Task: estimate the r²SCAN result for a Ga atom (bonded to 4 O; 2.67 Å from the defect) at interstitial H (charge -1; as a hydroxyl; nearest metals Ga at 2.3 Å, Zn at 2.6 Å, Ga at 2.7 Å, Ga at 3.0 Å and In at 3.6 Å) in amorphous InGaZnO4 of low density (5.24 g/cm³) (remark: not checked against measurements; a learned potential made the glass; metals trap two of the electrons, and in HSE06 such forms are almost never as stable as charge +1; without the cell's charged background, about 0.2 eV higher per unit of positive charge; with the core hole its sign may differ).
Answer: initial-state Ga 1s core-level shift (CLS) from the mean Ga binding energy in the defect-free film 0.03 eV and Ga 1s binding energy shift without final-state effects, relative to the same atom in the absence of the defect -0.10 eV